B3LYP-D4/C-PCM with 12 explicit outer waters run on [La(C6H5O7)(H2O)6] (solvent: water), tricapped trigonal prismatic, singlet, ligand bound by 3 carboxyl O, protonated at alcohol O; ligand, in any protonation state: citrate finished: mean bond length from La to the ligand's carboxyl O = 2.595 Å, mean bond length from La to water = 2.693 Å, number of hydrogen bonds donated to the outer waters = 9, number of hydrogen bonds accepted from the outer waters = 11